Relaxed structures from a DFT study of a neutral Ga atom on In's site in clean InAs(111)B-2×2

They can include metastable forms and reference structures, such as a clean host or a free molecule. Learned potentials proposed many of the starting structures, and made any amorphous part.

A slab (As72GaH18In59), relaxed in r2SCAN+rVV10 with the first 45 atoms held:
150
Lattice="14.8993 0 0 7.4496 12.9031 0 0 0 32.5" pbc="T T F"
H 13.459 0.086 6
H 0.794 1.204 6
H 8.095 3.011 6
H 6.009 4.388 6
H 8.244 5.505 6
H 15.544 7.312 6
H 13.459 8.689 6
H 15.694 9.806 6
H 8.095 11.613 6
As 0 0 6.51
As 7.45 4.301 6.51
As 14.899 8.602 6.51
H 7.45 0 7.4
H 3.725 2.151 7.4
H 11.175 2.151 7.4
H 14.899 4.301 7.4
H 3.725 6.452 7.4
H 11.175 6.452 7.4
H 7.45 8.602 7.4
H 11.175 10.753 7.4
H 18.624 10.753 7.4
In 0 0 9.15
In 7.45 0 9.15
In 3.725 2.151 9.15
In 11.175 2.151 9.15
In 7.45 4.301 9.15
In 14.899 4.301 9.15
In 3.725 6.452 9.15
In 11.175 6.452 9.15
In 7.45 8.602 9.15
In 14.899 8.602 9.15
In 11.175 10.753 9.15
In 18.624 10.753 9.15
As 2.483 0 10.028
As 9.933 0 10.028
As 6.208 2.151 10.028
As 13.658 2.151 10.028
As 2.483 4.301 10.028
As 9.933 4.301 10.028
As 6.208 6.452 10.028
As 13.658 6.452 10.028
As 9.933 8.602 10.028
As 17.383 8.602 10.028
As 6.208 10.753 10.028
As 13.658 10.753 10.028
In 9.915 0.001 12.631
In 17.372 4.301 12.633
In 9.915 8.602 12.631
In 2.456 0 12.676
In 13.681 2.141 12.662
In 6.233 2.161 12.662
In 9.906 4.301 12.677
In 6.233 6.442 12.662
In 13.681 6.462 12.662
In 17.356 8.602 12.676
In 13.679 10.737 12.664
In 6.229 10.769 12.664
As 4.971 -0.001 13.508
As 12.403 0.006 13.485
As 4.964 4.301 13.485
As 12.42 4.301 13.513
As 4.971 8.603 13.508
As 12.403 8.597 13.485
As 8.697 2.14 13.576
As 1.248 2.162 13.571
As 16.147 6.44 13.571
As 8.697 6.462 13.576
As 8.695 10.742 13.571
As 16.145 10.763 13.571
In 12.409 0.014 16.092
In 4.982 4.301 16.091
In 12.409 8.589 16.091
In 8.687 2.141 16.216
In 16.138 2.162 16.21
In 12.429 4.301 16.168
In 16.139 6.44 16.21
In 8.687 6.461 16.215
In 4.98 8.605 16.162
In 8.685 10.744 16.21
In 16.135 10.762 16.21
In 12.43 12.901 16.162
As 14.861 0.002 17.018
As 11.191 2.139 17.036
As 3.752 2.176 17.006
As 7.429 4.301 17.047
As 3.752 6.425 17.006
As 11.191 6.463 17.035
As 14.861 8.6 17.017
As 11.198 10.725 17.006
As 18.648 10.78 17.006
As 14.894 4.301 17.13
As 7.442 8.603 17.131
As 14.892 12.901 17.13
In 3.773 2.231 19.634
In 3.773 6.371 19.635
In 14.804 8.607 19.643
In 11.231 10.677 19.635
In 18.681 10.829 19.635
In 22.253 12.898 19.644
In 11.212 2.099 19.669
In 7.385 4.301 19.677
In 11.211 6.504 19.669
In 14.902 4.3 19.789
In 7.446 8.605 19.789
In 14.896 12.899 19.789
As 2.484 0 20.145
As 17.383 8.602 20.144
As 9.934 4.301 20.337
As 13.655 2.137 20.666
As 6.2 2.16 20.664
As 2.501 4.301 20.669
As 6.2 6.441 20.666
As 13.655 6.464 20.664
As 9.95 8.605 20.652
As 13.652 10.74 20.683
As 21.102 10.763 20.684
As 17.4 12.9 20.651
In 2.485 0 22.691
Ga 9.934 4.301 22.726
In 17.384 8.602 22.691
In 10.159 0.03 23.323
In 13.52 1.971 23.335
In 6.125 2.36 23.333
In 6.123 6.243 23.335
In 13.519 6.628 23.333
In 10.158 8.57 23.323
In 2.709 4.301 23.353
In 13.545 10.558 23.363
In 20.998 10.945 23.364
As 8.818 2.365 23.78
As 12.168 4.299 23.785
As 8.816 6.236 23.783
As 4.848 0.013 23.871
As 1.292 2.039 23.871
As 16.191 6.562 23.868
As 19.744 8.588 23.876
As 16.213 10.655 23.869
As 8.766 10.85 23.871
As 12.408 0.009 24.653
As 4.978 4.3 24.653
As 12.407 8.589 24.652
As 3.927 0.012 26.139
As 1.758 1.24 26.138
As 9.216 3.056 26.088
As 11.368 4.299 26.091
As 9.217 5.541 26.089
As 16.648 7.361 26.137
As 18.817 8.589 26.142
As 16.67 9.854 26.137
As 9.229 11.65 26.138

A slab (As72GaH18In59), relaxed in r2SCAN+rVV10 with the first 45 atoms held:
150
Lattice="14.8993 0 0 7.4496 12.9031 0 0 0 32.5" pbc="T T F"
H 13.459 0.086 6
H 0.794 1.204 6
H 8.095 3.011 6
H 6.009 4.388 6
H 8.244 5.505 6
H 15.544 7.312 6
H 13.459 8.689 6
H 15.694 9.806 6
H 8.095 11.613 6
As 0 0 6.51
As 7.45 4.301 6.51
As 14.899 8.602 6.51
H 7.45 0 7.4
H 3.725 2.151 7.4
H 11.175 2.151 7.4
H 14.899 4.301 7.4
H 3.725 6.452 7.4
H 11.175 6.452 7.4
H 7.45 8.602 7.4
H 11.175 10.753 7.4
H 18.624 10.753 7.4
In 0 0 9.15
In 7.45 0 9.15
In 3.725 2.151 9.15
In 11.175 2.151 9.15
In 7.45 4.301 9.15
In 14.899 4.301 9.15
In 3.725 6.452 9.15
In 11.175 6.452 9.15
In 7.45 8.602 9.15
In 14.899 8.602 9.15
In 11.175 10.753 9.15
In 18.624 10.753 9.15
As 2.483 0 10.028
As 9.933 0 10.028
As 6.208 2.151 10.028
As 13.658 2.151 10.028
As 2.483 4.301 10.028
As 9.933 4.301 10.028
As 6.208 6.452 10.028
As 13.658 6.452 10.028
As 9.933 8.602 10.028
As 17.383 8.602 10.028
As 6.208 10.753 10.028
As 13.658 10.753 10.028
In 9.914 0.002 12.632
In 17.364 4.302 12.632
In 9.915 8.603 12.632
In 13.682 2.141 12.662
In 6.233 2.161 12.663
In 9.906 4.301 12.678
In 6.233 6.442 12.662
In 13.684 6.462 12.664
In 17.356 8.601 12.678
In 13.683 10.742 12.662
In 6.233 10.762 12.663
In 9.905 12.901 12.678
As 4.971 -0.001 13.51
As 12.407 0 13.473
As 4.957 4.301 13.471
As 12.421 4.301 13.511
As 4.972 8.602 13.513
As 12.407 8.602 13.473
As 8.696 2.141 13.582
As 1.247 2.161 13.573
As 16.148 6.44 13.582
As 8.697 6.462 13.575
As 8.696 10.74 13.583
As 16.147 10.763 13.573
In 12.417 0 16.075
In 4.968 4.302 16.073
In 12.417 8.602 16.075
In 8.685 2.145 16.226
In 16.135 2.159 16.212
In 12.429 4.301 16.166
In 16.142 6.442 16.225
In 8.686 6.461 16.215
In 4.981 8.601 16.168
In 8.685 10.739 16.227
In 16.137 10.761 16.213
In 12.43 12.901 16.165
As 14.859 0.001 17.027
As 11.201 2.122 17.013
As 3.75 2.176 17.001
As 7.405 4.307 17.033
As 3.759 6.422 17.022
As 11.2 6.478 17.008
As 14.859 8.602 17.024
As 11.202 10.725 17.016
As 18.65 10.779 17.008
As 14.891 4.299 17.135
As 7.44 8.595 17.146
As 14.893 12.9 17.135
In 11.231 2.068 19.644
In 3.778 2.229 19.628
In 11.227 6.531 19.638
In 11.232 10.676 19.647
In 18.678 10.832 19.638
In 14.803 0.005 19.656
In 7.346 4.308 19.664
In 3.788 6.37 19.656
In 14.798 8.602 19.653
In 14.893 4.3 19.794
In 7.443 8.592 19.808
In 14.901 12.898 19.794
As 2.486 0.002 20.148
As 9.932 4.299 20.13
As 17.383 8.6 20.13
As 13.651 2.142 20.697
As 6.201 2.155 20.668
As 2.497 4.296 20.655
As 13.65 6.462 20.684
As 9.949 8.603 20.662
As 13.656 10.741 20.697
As 21.104 10.763 20.675
As 17.401 12.9 20.671
As 6.202 6.438 20.751
In 2.497 0.021 22.694
In 9.894 4.308 22.674
In 17.41 8.571 22.674
In 6.111 2.383 23.338
In 2.737 4.331 23.328
Ga 6.111 6.283 23.257
In 10.116 8.584 23.343
In 13.543 1.96 23.38
In 13.527 6.641 23.362
In 13.549 10.559 23.379
In 21.004 10.9 23.353
In 17.615 12.882 23.352
As 8.62 6.341 23.795
As 4.908 8.484 23.798
As 4.85 0.03 23.888
As 1.327 2.064 23.885
As 8.759 2.25 23.865
As 12.238 4.311 23.886
As 16.198 6.557 23.864
As 16.24 10.602 23.884
As 8.768 10.88 23.87
As 5.065 4.472 24.521
As 12.38 8.595 24.66
As 19.877 12.869 24.66
As 9.149 3.083 26.13
As 11.27 4.389 26.138
As 9.072 5.571 26.081
As 16.721 7.313 26.13
As 18.914 8.49 26.083
As 16.792 9.803 26.136
As 9.219 11.665 26.142
As 3.927 0.009 26.154
As 1.77 1.254 26.152

A slab (As72GaH18In59), relaxed in r2SCAN+rVV10 with the first 45 atoms held:
150
Lattice="14.8993 0 0 7.4496 12.9031 0 0 0 32.5" pbc="T T F"
H 13.459 0.086 6
H 0.794 1.204 6
H 8.095 3.011 6
H 6.009 4.388 6
H 8.244 5.505 6
H 15.544 7.312 6
H 13.459 8.689 6
H 15.694 9.806 6
H 8.095 11.613 6
As 0 0 6.51
As 7.45 4.301 6.51
As 14.899 8.602 6.51
H 7.45 0 7.4
H 3.725 2.151 7.4
H 11.175 2.151 7.4
H 14.899 4.301 7.4
H 3.725 6.452 7.4
H 11.175 6.452 7.4
H 7.45 8.602 7.4
H 11.175 10.753 7.4
H 18.624 10.753 7.4
In 0 0 9.15
In 7.45 0 9.15
In 3.725 2.151 9.15
In 11.175 2.151 9.15
In 7.45 4.301 9.15
In 14.899 4.301 9.15
In 3.725 6.452 9.15
In 11.175 6.452 9.15
In 7.45 8.602 9.15
In 14.899 8.602 9.15
In 11.175 10.753 9.15
In 18.624 10.753 9.15
As 2.483 0 10.028
As 9.933 0 10.028
As 6.208 2.151 10.028
As 13.658 2.151 10.028
As 2.483 4.301 10.028
As 9.933 4.301 10.028
As 6.208 6.452 10.028
As 13.658 6.452 10.028
As 9.933 8.602 10.028
As 17.383 8.602 10.028
As 6.208 10.753 10.028
As 13.658 10.753 10.028
In 9.909 0.01 12.635
In 17.378 4.301 12.635
In 9.909 8.592 12.635
In 13.684 2.143 12.661
In 6.234 2.163 12.662
In 9.903 4.301 12.677
In 6.234 6.44 12.662
In 13.683 6.461 12.661
In 17.356 8.604 12.676
In 13.68 10.741 12.661
In 6.23 10.765 12.661
In 9.907 12.901 12.676
As 4.972 0 13.506
As 12.404 0.004 13.47
As 4.971 4.301 13.493
As 12.42 4.301 13.507
As 4.972 8.602 13.506
As 12.404 8.599 13.47
As 8.69 2.149 13.595
As 1.25 2.162 13.569
As 16.148 6.44 13.569
As 8.691 6.452 13.594
As 8.696 10.739 13.57
As 16.146 10.765 13.569
In 12.413 0.002 16.072
In 4.99 4.301 16.101
In 12.413 8.6 16.072
In 4.981 -0.001 16.16
In 8.674 2.161 16.241
In 16.135 2.162 16.207
In 12.429 4.301 16.161
In 8.674 6.441 16.241
In 16.135 6.441 16.207
In 4.982 8.603 16.16
In 8.688 10.743 16.208
In 16.138 10.762 16.208
As 14.859 0 17.012
As 11.196 2.127 17.004
As 3.749 2.176 16.995
As 3.749 6.425 16.995
As 11.196 6.475 17.004
As 14.859 8.602 17.012
As 11.201 10.726 17.004
As 18.65 10.779 17.003
As 14.892 4.301 17.128
As 7.444 8.602 17.125
As 14.894 12.902 17.126
As 7.405 4.3 17.152
In 14.804 0 19.638
In 11.189 2.093 19.633
In 3.815 2.255 19.62
Ga 7.382 4.301 19.626
In 3.815 6.347 19.62
In 11.189 6.51 19.632
In 14.804 8.602 19.638
In 11.234 10.681 19.634
In 18.683 10.826 19.633
In 7.454 0.039 19.782
In 14.895 4.301 19.787
In 7.454 8.562 19.781
As 2.501 0.023 20.116
As 9.809 4.301 20.109
As 17.4 8.579 20.116
As 6.282 2.287 20.595
As 6.282 6.314 20.595
As 13.629 2.142 20.663
As 2.502 4.301 20.651
As 13.629 6.459 20.663
As 9.954 8.607 20.659
As 6.217 10.741 20.666
As 13.666 10.763 20.667
As 17.404 12.898 20.66
In 2.488 0.006 22.66
In 9.913 4.302 22.658
In 17.387 8.599 22.66
In 13.545 1.957 23.342
In 6.118 2.368 23.289
In 2.718 4.301 23.328
In 6.116 6.235 23.29
In 13.547 6.645 23.341
In 10.168 8.605 23.339
In 13.557 10.564 23.344
In 21.009 10.942 23.342
In 17.618 12.898 23.339
As 4.853 0.02 23.821
As 12.272 4.301 23.84
As 16.213 6.561 23.849
As 19.753 8.583 23.82
As 1.312 2.042 23.851
As 8.766 2.26 23.86
As 8.764 6.342 23.86
As 16.223 10.631 23.864
As 8.775 10.874 23.862
As 4.982 4.301 24.628
As 12.425 8.607 24.651
As 19.875 12.897 24.651
As 3.958 0.038 26.098
As 1.789 1.262 26.118
As 9.214 3.056 26.127
As 11.371 4.301 26.113
As 9.214 5.546 26.126
As 16.69 7.338 26.117
As 18.859 8.562 26.097
As 16.711 9.829 26.124
As 9.26 11.674 26.124

A slab (As72GaH18In59), relaxed in r2SCAN+rVV10 with the first 45 atoms held:
150
Lattice="14.8993 0 0 7.4496 12.9031 0 0 0 32.5" pbc="T T F"
H 13.459 0.086 6
H 0.794 1.204 6
H 8.095 3.011 6
H 6.009 4.388 6
H 8.244 5.505 6
H 15.544 7.312 6
H 13.459 8.689 6
H 15.694 9.806 6
H 8.095 11.613 6
As 0 0 6.51
As 7.45 4.301 6.51
As 14.899 8.602 6.51
H 7.45 0 7.4
H 3.725 2.151 7.4
H 11.175 2.151 7.4
H 14.899 4.301 7.4
H 3.725 6.452 7.4
H 11.175 6.452 7.4
H 7.45 8.602 7.4
H 11.175 10.753 7.4
H 18.624 10.753 7.4
In 0 0 9.15
In 7.45 0 9.15
In 3.725 2.151 9.15
In 11.175 2.151 9.15
In 7.45 4.301 9.15
In 14.899 4.301 9.15
In 3.725 6.452 9.15
In 11.175 6.452 9.15
In 7.45 8.602 9.15
In 14.899 8.602 9.15
In 11.175 10.753 9.15
In 18.624 10.753 9.15
As 2.483 0 10.028
As 9.933 0 10.028
As 6.208 2.151 10.028
As 13.658 2.151 10.028
As 2.483 4.301 10.028
As 9.933 4.301 10.028
As 6.208 6.452 10.028
As 13.658 6.452 10.028
As 9.933 8.602 10.028
As 17.383 8.602 10.028
As 6.208 10.753 10.028
As 13.658 10.753 10.028
In 9.915 0.002 12.63
In 17.365 4.299 12.63
In 9.911 8.602 12.631
In 13.681 2.142 12.661
In 6.231 2.16 12.661
In 9.901 4.311 12.682
In 6.235 6.446 12.662
In 13.684 6.463 12.661
In 17.368 8.602 12.682
In 13.685 10.742 12.661
In 6.234 10.759 12.662
In 9.901 12.893 12.682
As 12.408 -0.001 13.466
As 4.958 4.302 13.466
As 12.419 4.303 13.508
As 4.983 8.602 13.534
As 12.406 8.602 13.466
As 12.42 12.901 13.508
As 8.696 2.142 13.571
As 1.247 2.158 13.571
As 16.149 6.441 13.571
As 8.691 6.473 13.595
As 8.691 10.731 13.595
As 16.15 10.763 13.571
In 4.969 4.303 16.067
In 12.415 8.602 16.067
In 19.868 12.902 16.067
In 4.98 0.001 16.162
In 8.689 2.141 16.21
In 16.138 2.16 16.209
In 12.429 4.3 16.162
In 16.137 6.443 16.21
In 8.677 6.48 16.243
In 5.003 8.602 16.197
In 8.677 10.724 16.243
In 16.137 10.761 16.209
As 14.861 -0.001 17.012
As 11.202 2.12 17.002
As 3.752 2.18 17.001
As 7.411 4.301 17.012
As 3.751 6.424 17.002
As 11.2 6.479 17.001
As 14.858 8.602 17.013
As 11.2 10.725 17.001
As 18.651 10.779 17.001
As 7.444 -0.001 17.127
As 14.893 4.301 17.127
As 7.445 8.602 17.26
In 11.237 2.057 19.631
In 3.787 2.244 19.63
In 7.36 4.343 19.637
In 3.811 6.399 19.63
In 11.188 6.546 19.629
In 14.787 8.602 19.639
In 11.189 10.658 19.629
In 18.711 10.806 19.629
In 22.259 12.861 19.638
In 7.449 0 19.785
In 14.898 4.3 19.784
Ga 7.449 8.602 19.767
As 2.491 0.01 20.127
As 9.94 4.29 20.127
As 17.372 8.602 20.127
As 6.273 6.561 20.61
As 9.811 8.602 20.596
As 6.274 10.642 20.609
As 13.667 2.114 20.666
As 6.217 2.186 20.665
As 2.515 4.325 20.652
As 13.624 6.463 20.665
As 13.625 10.74 20.666
As 17.415 12.879 20.653
In 2.492 0.011 22.67
In 9.941 4.292 22.671
In 17.373 8.604 22.67
In 13.554 1.951 23.343
In 6.106 2.352 23.342
In 2.712 4.31 23.332
In 6.114 6.289 23.292
In 13.538 6.643 23.342
In 10.124 8.602 23.282
In 13.536 10.562 23.343
In 21.016 10.916 23.292
In 17.611 12.893 23.333
As 4.839 0.009 23.866
As 1.316 2.043 23.864
As 8.767 2.258 23.863
As 12.288 4.293 23.866
As 8.763 6.331 23.851
As 16.201 6.567 23.861
As 19.726 8.602 23.854
As 16.199 10.637 23.864
As 8.765 10.874 23.85
As 4.986 4.337 24.612
As 12.374 8.601 24.612
As 19.886 12.867 24.612
As 3.923 -0.001 26.133
As 1.766 1.245 26.131
As 9.214 3.056 26.131
As 11.372 4.302 26.133
As 9.215 5.548 26.123
As 16.664 7.354 26.129
As 18.821 8.6 26.125
As 16.664 9.846 26.131
As 9.216 11.657 26.123

A slab (As72GaH18In59), relaxed in r2SCAN+rVV10 with the first 45 atoms held:
150
Lattice="14.8993 0 0 7.4496 12.9031 0 0 0 32.5" pbc="T T F"
H 13.459 0.086 6
H 0.794 1.204 6
H 8.095 3.011 6
H 6.009 4.388 6
H 8.244 5.505 6
H 15.544 7.312 6
H 13.459 8.689 6
H 15.694 9.806 6
H 8.095 11.613 6
As 0 0 6.51
As 7.45 4.301 6.51
As 14.899 8.602 6.51
H 7.45 0 7.4
H 3.725 2.151 7.4
H 11.175 2.151 7.4
H 14.899 4.301 7.4
H 3.725 6.452 7.4
H 11.175 6.452 7.4
H 7.45 8.602 7.4
H 11.175 10.753 7.4
H 18.624 10.753 7.4
In 0 0 9.15
In 7.45 0 9.15
In 3.725 2.151 9.15
In 11.175 2.151 9.15
In 7.45 4.301 9.15
In 14.899 4.301 9.15
In 3.725 6.452 9.15
In 11.175 6.452 9.15
In 7.45 8.602 9.15
In 14.899 8.602 9.15
In 11.175 10.753 9.15
In 18.624 10.753 9.15
As 2.483 0 10.028
As 9.933 0 10.028
As 6.208 2.151 10.028
As 13.658 2.151 10.028
As 2.483 4.301 10.028
As 9.933 4.301 10.028
As 6.208 6.452 10.028
As 13.658 6.452 10.028
As 9.933 8.602 10.028
As 17.383 8.602 10.028
As 6.208 10.753 10.028
As 13.658 10.753 10.028
In 9.916 0.002 12.629
In 17.366 4.303 12.63
In 9.905 8.583 12.64
In 2.458 0 12.675
In 13.681 2.142 12.66
In 6.233 2.162 12.659
In 9.896 4.32 12.687
In 6.253 6.442 12.671
In 13.682 6.463 12.659
In 17.357 8.601 12.675
In 13.681 10.744 12.66
In 6.233 10.763 12.659
As 4.972 0.001 13.506
As 12.408 0 13.466
As 4.96 4.305 13.461
As 12.417 4.303 13.5
As 4.974 8.599 13.499
As 12.403 8.602 13.461
As 8.699 2.144 13.564
As 1.248 2.162 13.568
As 16.146 6.441 13.569
As 8.699 10.739 13.562
As 16.147 10.764 13.568
As 8.696 6.464 13.684
In 5.006 4.328 16.062
In 12.375 8.582 16.061
In 19.872 12.894 16.066
In 4.985 0.008 16.16
In 8.693 2.185 16.201
In 16.138 2.162 16.206
In 12.389 4.318 16.153
In 16.129 6.442 16.208
Ga 8.688 6.461 16.175
In 5.015 8.576 16.151
In 8.693 10.7 16.198
In 16.136 10.762 16.206
As 11.056 6.476 16.939
As 11.204 2.116 16.996
As 3.769 2.202 16.989
As 7.486 4.424 16.95
As 3.746 6.423 16.997
As 14.831 8.598 17
As 11.204 10.729 16.996
As 18.665 10.756 16.988
As 22.323 12.878 17
As 7.456 0.025 17.115
As 14.865 4.303 17.115
As 7.516 8.479 17.057
In 11.233 2.064 19.624
In 3.783 2.238 19.618
In 7.37 4.327 19.588
In 3.778 6.371 19.625
In 11.197 6.53 19.58
In 14.795 8.602 19.627
In 11.23 10.673 19.625
In 18.682 10.827 19.617
In 22.256 12.896 19.626
In 7.465 8.573 19.731
In 7.451 0.006 19.773
In 14.891 4.301 19.773
As 2.49 0.005 20.116
As 9.939 4.293 20.125
As 17.377 8.6 20.116
As 6.218 2.185 20.635
As 2.495 4.301 20.648
As 13.625 6.462 20.635
As 9.951 8.6 20.645
As 6.218 10.738 20.633
As 17.403 12.896 20.649
As 13.658 2.132 20.662
As 6.205 6.438 20.659
As 13.655 10.746 20.662
In 2.489 0.005 22.66
In 9.937 4.3 22.668
In 17.38 8.603 22.66
In 13.549 1.952 23.339
In 6.106 2.353 23.319
In 2.708 4.301 23.328
In 6.099 6.257 23.337
In 13.538 6.643 23.318
In 10.159 8.599 23.326
In 13.546 10.561 23.338
In 21.006 10.932 23.316
In 17.612 12.898 23.328
As 4.841 0.007 23.847
As 16.202 6.564 23.842
As 8.766 10.867 23.845
As 1.311 2.036 23.856
As 8.764 2.262 23.855
As 12.287 4.297 23.856
As 8.76 6.335 23.856
As 19.731 8.597 23.85
As 16.208 10.637 23.855
As 4.968 4.297 24.638
As 12.416 8.598 24.637
As 19.874 12.885 24.631
As 3.93 0.002 26.117
As 1.77 1.241 26.123
As 9.218 3.054 26.124
As 11.375 4.299 26.125
As 9.218 5.545 26.125
As 16.656 7.352 26.113
As 18.817 8.592 26.119
As 16.663 9.842 26.122
As 9.224 11.653 26.115

A slab (As72GaH18In59), relaxed in r2SCAN+rVV10 with the first 45 atoms held:
150
Lattice="14.8993 0 0 7.4496 12.9031 0 0 0 32.5" pbc="T T F"
H 13.459 0.086 6
H 0.794 1.204 6
H 8.095 3.011 6
H 6.009 4.388 6
H 8.244 5.505 6
H 15.544 7.312 6
H 13.459 8.689 6
H 15.694 9.806 6
H 8.095 11.613 6
As 0 0 6.51
As 7.45 4.301 6.51
As 14.899 8.602 6.51
H 7.45 0 7.4
H 3.725 2.151 7.4
H 11.175 2.151 7.4
H 14.899 4.301 7.4
H 3.725 6.452 7.4
H 11.175 6.452 7.4
H 7.45 8.602 7.4
H 11.175 10.753 7.4
H 18.624 10.753 7.4
In 0 0 9.15
In 7.45 0 9.15
In 3.725 2.151 9.15
In 11.175 2.151 9.15
In 7.45 4.301 9.15
In 14.899 4.301 9.15
In 3.725 6.452 9.15
In 11.175 6.452 9.15
In 7.45 8.602 9.15
In 14.899 8.602 9.15
In 11.175 10.753 9.15
In 18.624 10.753 9.15
As 2.483 0 10.028
As 9.933 0 10.028
As 6.208 2.151 10.028
As 13.658 2.151 10.028
As 2.483 4.301 10.028
As 9.933 4.301 10.028
As 6.208 6.452 10.028
As 13.658 6.452 10.028
As 9.933 8.602 10.028
As 17.383 8.602 10.028
As 6.208 10.753 10.028
As 13.658 10.753 10.028
In 9.913 0.001 12.629
In 2.494 4.301 12.64
In 9.913 8.602 12.629
In 2.456 0 12.674
In 13.683 2.142 12.66
In 6.218 2.184 12.671
In 9.905 4.301 12.674
In 6.218 6.419 12.671
In 13.683 6.461 12.66
In 17.355 8.602 12.674
In 13.682 10.745 12.66
In 6.232 10.761 12.66
As 4.972 0.005 13.498
As 12.407 0 13.463
As 12.42 4.301 13.504
As 4.972 8.596 13.498
As 12.406 8.602 13.463
As 8.69 2.14 13.561
As 1.25 2.165 13.561
As 4.957 4.301 13.607
As 16.149 6.436 13.561
As 8.691 6.461 13.561
As 8.696 10.741 13.568
As 16.146 10.763 13.567
In 4.984 0.045 16.15
In 12.416 0 16.064
Ga 4.967 4.301 16.064
In 4.984 8.558 16.15
In 12.416 8.603 16.064
In 1.273 2.186 16.197
In 8.646 2.159 16.197
In 12.423 4.301 16.157
In 8.646 6.443 16.197
In 16.172 6.415 16.197
In 8.69 10.748 16.205
In 16.14 10.757 16.205
As 3.818 2.296 16.941
As 3.817 6.305 16.942
As 14.875 0.022 16.995
As 11.172 2.125 16.984
As 7.274 4.301 16.952
As 11.172 6.477 16.984
As 14.875 8.579 16.995
As 11.211 10.75 16.984
As 18.661 10.755 16.984
As 14.889 4.3 17.121
As 7.444 8.604 17.121
As 14.894 12.899 17.121
In 14.805 0.005 19.621
In 11.22 2.072 19.612
In 3.792 2.256 19.583
In 7.322 4.301 19.592
In 3.792 6.347 19.584
In 11.22 6.531 19.612
In 14.806 8.596 19.621
In 11.23 10.68 19.612
In 18.68 10.826 19.612
In 7.447 0 19.778
In 14.898 4.3 19.778
In 7.447 8.601 19.778
As 2.495 0.021 20.088
As 9.909 4.301 20.088
As 17.395 8.581 20.088
As 2.502 4.301 20.645
As 9.952 8.608 20.642
As 17.402 12.897 20.642
As 13.645 2.139 20.655
As 6.201 2.163 20.658
As 6.201 6.438 20.659
As 13.646 6.462 20.654
As 13.655 10.735 20.655
As 21.105 10.768 20.656
In 2.494 0.018 22.637
In 9.915 4.302 22.637
In 17.393 8.587 22.637
In 13.541 1.957 23.332
In 6.097 2.348 23.335
In 2.711 4.301 23.325
In 6.094 6.257 23.337
In 13.541 6.645 23.331
In 10.16 8.606 23.321
In 13.546 10.555 23.332
In 21 10.95 23.332
In 17.61 12.898 23.321
As 4.837 0.001 23.845
As 1.307 2.039 23.842
As 8.759 2.262 23.841
As 12.27 4.301 23.829
As 8.757 6.339 23.843
As 16.207 6.564 23.84
As 19.735 8.603 23.847
As 16.213 10.627 23.827
As 8.766 10.879 23.827
As 12.414 -0.001 24.642
As 4.964 4.301 24.646
As 12.413 8.601 24.642
As 3.922 -0.001 26.111
As 1.765 1.245 26.109
As 9.215 3.054 26.109
As 11.372 4.3 26.101
As 9.216 5.545 26.109
As 16.66 7.357 26.107
As 18.817 8.602 26.112
As 16.661 9.848 26.099
As 9.215 11.658 26.1
